Calculated properties

Q: What does HSE06 on r²SCAN geometries give for an O atom (bonded to 2 In and 1 Ga; 3.32 Å from the defect) at an O vacancy holding one H (charge -1; as H on metal; the missing O was bonded to 2 In and 1 Ga; nearest metals In at 1.6 Å, Ga at 2.4 Å, In at 2.4 Å, Ga at 2.8 Å and Zn at 3.1 Å) in amorphous In-Ga-Zn oxide (In:Ga:Zn = 2:3:1) (remark: such values missed their lab check; a learned potential made the glass; metals trap two of the electrons, and in HSE06 such forms are almost never as stable as charge +1)?
A: The ¹⁷O NMR quadrupolar coupling parameter C_Q is 4.71 MHz.

Q: What does optB88-vdW//rev-vdW-DF2 give for the reaction Rh(acac)(cod)* → Rh(CH3C(O)CHC(CH2)O)(cod)* + H* on Rh(111) precovered with 15.9 Zn per nm² (1.57 nm² cell, acac: acetylacetonate, cod: 1,5-cyclooctadiene) (remark: the same calculation in rev-vdW-DF2 missed its lab check on clean surfaces' barriers)?
A: The activation energy from the adsorbed reactant is 1.38 eV and the TS energy vs. gas-phase reactant is 0.30 eV.

Task: estimate the r²SCAN+rVV10//rev-vdW-DF2 result for the reaction SiI2N(C(CH3)(NCH(CH3)2))(CH(CH3)2)* → iPr-amd* + SiI2* on Ni/Si-terminated NiSi(010) (axes b < a < c) (iPr-amd: N,N'-diisopropylacetamidinate) (remark: the same calculation in rev-vdW-DF2 missed its lab check).
Answer: activation energy from the adsorbed reactant 0.73 eV

Q: What does r²SCAN on HSE06 geometries give for Ge on Y's site next to Zr on Y's site in cubic Y2O3 (Ia-3) (charge +1, spin 1/2, on the Y site with 6 O at a mean 2.28 Å and the Y site with 6 O at a mean 2.28 Å, about C1 symmetry, nucleus: O with 1 Zr at 2.00 Å and 2 Y at 2.21 to 2.30 Å, 3.04 Å from the atom with the most spin) (remark: this charge is never the stable one; in a test radical the isotropic part was over 25% off the all-electron value)?
A: The Fermi contact hyperfine coupling a_iso of ¹⁷O is -32.6 MHz and the ¹⁷O dipolar hyperfine coupling T (A∥ = a_iso + 2T) is -6.16 MHz.

Q: What does r²SCAN on HSE06 geometries give for La on Hf's site next to a vacancy of O in HfSiO4 (I41/amd) (charge -2, spin 1/2, about Cs symmetry, nucleus: O with 1 Si at 1.60 Å, 1 Hf at 2.06 Å and 1 La at 2.62 Å, 4.63 Å from the atom with the most spin)?
A: The eQV_zz/h at the ¹⁷O nucleus is -3.37 MHz and the spin density integrated over the atom's Voronoi cell is 0.006 electrons.

Q: What does optB88-vdW//rev-vdW-DF2 give for CH₃C(CH₂)OH* → CH₃C(CH)OH* + H* on Ir(100) (remark: the same calculation in rev-vdW-DF2 missed its lab check)?
A: The activation energy from the adsorbed reactant is 0.41 eV and the TS energy vs. gas-phase reactant is -1.38 eV.

Task: estimate the r²SCAN result for S on C's site next to interstitial C in 4H-SiC (P63mc) (on the hexagonal site of C, net spin 0 μB at charge +2 and 1 μB at charge +1) (remark: it has rearranged away from the named sites; the pair isn't bound at some charges; this method missed its lab check).
Answer: (2+/+) CTL above the VBM 0.91 eV and (2+/+) CTL below the CBM 1.69 eV

Q: What does HSE06 on r²SCAN geometries give for an O atom (bonded to 1 In and 2 Ga; 3.07 Å from the defect) at interstitial H (charge -1; as a hydroxyl; nearest metals Zn at 2.4 Å, Ga at 2.5 Å, In at 2.6 Å, Zn at 2.7 Å and Zn at 2.7 Å) in amorphous oxide with a metal composition of In:Ga:Zn = 1:4:1 (remark: such values missed their lab check; a learned potential made the glass; it may ionize in a larger cell; metals trap two of the electrons, and in HSE06 such forms are almost never as stable as charge +1)?
A: The ¹⁷O NMR quadrupolar coupling parameter C_Q is 5.83 MHz.

Task: estimate the PBEsol on r²SCAN geometries result for vacancy-mediated Pt diffusion in RhSi (Pnma) (Si-site species + V_Si pair, cell setting with b < a < c) (remark: the same calculation in r2SCAN missed its lab check; an upper bound).
Answer: activation energy for diffusion with a frozen-in vacancy concentration 0.24 eV

Task: estimate the G0W0@ωB97X-D3(BJ)//ωB97X-D3(BJ) result for gaseous IF5 (name: iodine pentafluoride).
Answer: electron binding energy of occupied level 1, numbered downward from the highest with degenerate levels taken together 13.3 eV, electron binding energy of occupied level 2, numbered downward from the highest with degenerate levels taken together 15.5 eV, electron binding energy of occupied level 3, numbered downward from the highest with degenerate levels taken together 15.6 eV, electron binding energy of occupied level 4, numbered downward from the highest with degenerate levels taken together 16.1 eV, electron binding energy of occupied level 5, numbered downward from the highest with degenerate levels taken together 16.6 eV and electron binding energy of occupied level 6, numbered downward from the highest with degenerate levels taken together 17.4 eV

Q: What does rev-vdW-DF2//r²SCAN+rVV10 give for the reaction N2H4(g) + H* → N2H3* + H2(g) (exchange with a surface group; the molecule's H atom bonds to the surface group's H atom, and the rest of the molecule stays on the surface) at a surface Al atom on AlN(0001) under H coverage (H on three of every four top atoms, 1.00 nm² cell) (remark: not checked against measurements; other bonds change too)?
A: The final-state energy with the by-product desorbed, referenced to the isolated reactants is -3.11 eV, the reaction energy ΔE from non-interacting reactants to adsorbed products, desorption not included is -3.40 eV and the energy required to desorb the gaseous product is 0.29 eV.

Q: What does r²SCAN on HSE06 geometries give for B replacing Mg next to Na replacing Mg (B_Mg–Na_Mg) in MgO (Fm-3m) (charge -1, spin 1/2, about Cs symmetry, nucleus: Na with 6 O at 2.17 to 2.23 Å and 1 B at 2.56 Å, part of the defect, 2.56 Å from the atom with the most spin)?
A: The e²qQ/h for ²³Na is -1.01 MHz and the spin density integrated over the atom's Voronoi cell is 0.005 electrons.

Task: estimate the r²SCAN+rVV10 result for a short-circuited Mo(110)/Hf₀.₅Zr₀.₅O₂(001)/Mo(110) capacitor with a polar Pca2_1 film (ordered-alloy slab of 8 cation planes, bcc Mo strained to fit the slab, abrupt single-domain approximation, all terminating cations at the upper interface exchanged for Sc with 1/2 O taken out there for each, downward polarization with respect to cubic fluorite) (remark: not checked against measurements).
Answer: normalized out-of-plane polarization P/P_bulk in the middle of the film 81 %

Task: estimate the r²SCAN result for a Ga atom (neighbours O at 1.87, 1.88, 1.89 and 2.09 Å; H at 1.63 Å; nearest metal Ga at 2.65 Å; 1.63 Å from the defect) at an O vacancy holding one H (charge -1; as H on metal; the missing O was bonded to 2 Ga and 2 Zn; nearest metals Zn at 1.6 Å, Ga at 1.8 Å, Ga at 2.1 Å, Zn at 2.2 Å and Ga at 3.2 Å) in gallium zinc oxide (amorphous, 5 Ga per 1 Zn) (remark: such values missed their lab check; a learned potential made the glass; metals trap two of the electrons).
Answer: ⁷¹Ga C_Q -11.8 MHz and electric field gradient asymmetry parameter 0.57

Task: estimate the r²SCAN result for an O atom (bonded to 4 Zn; 2.70 Å from the defect) at interstitial H (charge +1; as a hydroxyl; nearest metals Zn at 2.4 Å, Zn at 2.5 Å, Zn at 2.7 Å, In at 2.8 Å and Zn at 3.0 Å) in indium zinc oxide (amorphous, 1 In per 3 Zn) (remark: such values missed their lab check; a learned potential made the glass; the sign means little, as η is near 1).
Answer: ¹⁷O NMR quadrupolar coupling parameter C_Q -1.42 MHz and electric field gradient asymmetry parameter 1

Task: estimate the r²SCAN on r²SCAN+rVV10 geometries result for the reaction Si-Si + CH3OH → Si-OCH3 + H-Si of one molecule with one Si-Si bond in a-Si:H supercell of composition H₁₂Si₁₀₈ (hydrogen atomic fraction 10%) (at one 2.43 Å bond picked for a low product, with the attacked Si bonded to 4 Si, and the leaving Si to 4 Si at angles of 62°, 91° and 119° to the bond) (remark: the same calculation in r2SCAN+rVV10 missed its lab check on reaction energies; a learned potential made the glass; some cells of the glass have a lower form).
Answer: energy of the product minus that of the free molecule plus the empty glass -0.94 eV

Task: estimate the HSE06 on r²SCAN geometries result for an O atom (neighbours Zn at 1.89 Å (which has 3 O), Zn at 1.99 Å (4 O), In at 2.22 Å (4 O), In at 2.35 Å (6 O); 2.11 Å from the defect) at an O vacancy with one H 3.6 Å away (charge 0; as H on metal; the missing O was bonded to 2 In and 2 Zn; the metals nearest to the vacant site are In at 1.9 Å, In at 2.2 Å, Zn at 2.3 Å, Zn at 2.5 Å and In at 3.5 Å) in amorphous oxide with a metal composition of In:Ga:Zn = 1:1:4 (remark: not checked against measurements; a learned potential made the glass; it may ionize in a larger cell; this form is never the stable one in HSE06).
Answer: A_iso(¹⁷O) -42.5 MHz, ¹⁷O hyperfine tensor eigenvalue closest to zero -30.3 MHz, oxygen-17 principal hyperfine parameter A of intermediate magnitude -30.6 MHz and ¹⁷O hyperfine principal value (largest in magnitude) -66.6 MHz

Q: What does r²SCAN give for a vacancy of Cu next to interstitial H in Cu2O (Pn-3m) (charge 0, C3v symmetry, local vibrational mode: the 2nd highest of 5, a bend or wag of H across its bond to O, 2-fold degenerate) (remark: may depend on the cell's size and k-points)?
A: The H→D isotope shift of the defect's harmonic vibrational frequency is -316.6 cm^-1 and the H/D wavenumber ratio in the harmonic approximation on deuteration of the defect is 1.379.

Q: What does r²SCAN+rVV10//rev-vdW-DF2 give for the decomposition of surface-bound CH₃CH₂I to surface-bound CH₃CHI and H on Mo(110) with 4.5 coadsorbed N(CH₃)₂ per nm² (periodic surface cell of 1.12 square nanometres) (remark: the same calculation in rev-vdW-DF2 missed its lab check on clean surfaces' barriers; the layer rearranges into a higher form than its reference, and a lower one may exist; a reactant or product has no intact minimum; further bonds break past the saddle)?
A: The TS energy vs. gas-phase reactant is 1.16 eV.

Q: What does HSE06-D3(BJ)//r²SCAN+rVV10 give for the etch step (*N)SiF3 + HF(g) + H2O(g) → *NH + H2O(g) + SiF4(g) (HF breaking the last Si-N back bond, with H2O as the proton's relay; once the site has reacted with 2 HF; the site also has a dative bond to *NH2) on amorphous Si3N4 with 4.3 NH2 and 4.3 NH per nm² (at the Si that starts bonded to F at 1.61, F at 1.61, F at 1.63, N at 1.72 and N at 2.15 Å, whose 1.72 Å bond breaks, 1.16 nm² cell) (remark: r2SCAN+rVV10 missed its lab check on barriers; a higher saddle may lie on the way; its edge-sharing tetrahedra may be unusually reactive; one patch of a glass that a learned potential made; one site of one small amorphous model; the surface is metastable, as it has a lower form)?
A: The E(TS) − E(adsorbed reactants) is 1.67 eV.

Q: What does LC-ωPBE-D3(BJ)/SMD//B3LYP-D4 give for Si-Br scission by OH⁻ (aq., Si(SiH₃)₃-Br cluster for post-halogen-etch Si) (6 additional explicit water molecules, 1 M etchant, direct pathway without adduct formation) (remark: this method missed its lab check; the change with temperature is unreliable; rough, as its top isn't a saddle)?
A: The log10(k_Eyring/s⁻¹) per bond at 80 °C with 1 mol/L etchant is 6.7.

Task: estimate the ωB97M-V/SMD//B3LYP-D4 result for the aqueous cleavage of the Si-Si bond of Si(OH)3-SiH2F (a cluster model of silicon) by F⁻ (3 further explicit waters, etchant at 1 mol/L, associative path) (remark: this method missed its lab check).
Answer: reactant complex (RC) electronic energy relative to infinitely separated reactants -62.8 kJ/mol, electronic energy of the first transition state (Si-F bond formation) relative to the separated reactants -55.2 kJ/mol, adduct-intermediate electronic energy measured from the reactants at infinite separation -65.7 kJ/mol, ΔE(TS2) relative to separated reactants, Si-Si bond cleavage with H transfer -21.6 kJ/mol and electronic energy of the post-reaction complex with respect to the separated reactants -162.7 kJ/mol

Task: estimate the r²SCAN + one-dimensional multiphonon theory with HSE06 coupling result for vanadium (V, which isn't a vacancy) on Ga's site in β-Ga2O3 (C2/m) (on the Ga site with 4 O neighbours at a mean 1.84 Å, net spin 0 μB at charge +2 and 1 μB at charge +1, in a metastable form at charge +1) (remark: from an extrapolated curve; other routes probably dominate; such values missed their lab check badly, and real capture can be far faster).
Answer: direct NMP electron capture cross section, 300 K, charge state +2 9.5e-15 cm²

Task: estimate the PBEsol result for the band of the Si-H stretch of SiH bonded to Ge and two Si (one mode per cell) at the reacting site after the step SiH2* → SiH* + H* (bridging neighbouring atoms of two dimers in one row (Ge and Ge)) on otherwise clean Si(001)-2×1 (2.4 nm² cell) (remark: the product may have lower forms).
Answer: harmonic frequency 2092 cm^-1

Task: estimate the r²SCAN ΔSCF on r²SCAN+rVV10 geometries result for a C atom (bonded to 2 H and 2 C; one of 2 alike) of intact adsorbed (benzene)(1,3-cyclohexadiene)ruthenium on clean W(110) surface (θ = 0.88 nm⁻²) (remark: its lab check passed, but had no case like this; partly dissociated, with a bond stretched by over 18%).
Answer: C 1s binding energy (referenced to the Fermi level, calibrated to one measured line) 285.03 eV

Q: What does ωB97X-D3(BJ) give for gaseous AsCl2(hmds) (name: (bis(trimethylsilyl)amino)dichloroarsine)?
A: The zero-point energy E_ZP is 6.394 eV.

Task: estimate the binary-encounter-Bethe (BEB) theory on G0W0 levels//ωB97X-D3(BJ) result for gaseous BiMe3 (name: trimethylbismuth) (remark: not checked against measurements).
Answer: electron energy at the ionization cross section maximum 63 eV

Task: estimate the HSE06 on r²SCAN geometries result for an O atom (bonded to 2 In and 2 Zn; 2.38 Å from the defect) at an O vacancy holding two H (charge 0; as two H on metals; the missing O was bonded to 4 In; nearest metals In at 2.2 Å, In at 2.3 Å, In at 2.4 Å, In at 2.8 Å and Zn at 3.0 Å) in amorphous oxide with a metal composition of In:Ga:Zn = 2:1:3 (remark: such values missed their lab check; a learned potential made the glass).
Answer: ¹⁷O NMR quadrupolar coupling parameter C_Q 2.66 MHz

Task: estimate the r²SCAN result for interstitial In near the interface of amorphous Al2O3 on amorphous InGaZn4O7 (0.7 Å into the amorphous InGaZn4O7 from interface 2, bonded to 5 O at charge +3, bonded to 5 O at charge +1, Fermi level at the VBM of amorphous InGaZn4O7, against tetragonal In) (remark: one site in one model; includes a wider rearrangement of the stack; the defect moves or rebonds away from this site; not converged with the cell's size; not checked against measurements).
Answer: defect formation energy in charge state +3 -4.60 eV

Task: estimate the r²SCAN+rVV10 result for Cd-doped layered hexagonal ZnO (8.33% of cation sites, layers held flat) (epitaxially strained to the (0001) plane of the wurtzite phase at -3% biaxial strain, single Zn₄₄Cd₄O₄₈ SQS).
Answer: average effective coordination number of Zn 3.4, average bond length of Zn 1.897 Å, average effective coordination number of Cd 4.3, average bond length of Cd 2.186 Å, average effective coordination number of O 3.2 and average bond length of O 1.903 Å

Task: estimate the r²SCAN+rVV10 result for La,Mo-codoped polar orthorhombic Hf₀.₅Zr₀.₅O₂ (Pca2₁) with 12.5% La and 6.25% Mo on the cation sites (zero stress, one Hf₁₃Zr₁₃La₄Mo₂O₆₄ SQS supercell, coherent switching path through the t-phase) (remark: not checked against measurements).
Answer: energy of the switched state relative to the initial state, with the dopant sites unchanged -3.4 meV per formula unit and spontaneous polarisation along c, taken as half the switched charge 40.1 μC/cm2

Q: What does binary-encounter-Bethe (BEB) theory on G0W0 levels//ωB97X-D3(BJ) give for gaseous ZnCpCl (name: chloro(cyclopentadienyl)zinc) (remark: this method missed its lab check)?
A: The peak electron-impact total ionization cross section (TICS) is 17.3 Å².